Computed values

We ran rev-vdW-DF2 on Ir(CH₂CHCH₂)(CO)₃* dissociation into Ir(CH₂CHCH₂)(CO)₂* and CO* on Ir(211) with 7.7 preadsorbed NH per nm² (simulation cell of 1.82 nm² in the surface plane) and found that its r(Ir···C) of the scissile bond in the transition structure is 2.33 Å, its absolute value of the transition-state imaginary frequency, frozen slab is 96 cm-1, its Bader charge on the adsorbate in the transition state (net) is -0.67 e and its zero-point vibrational energy correction to the forward reaction barrier is -0.01 eV.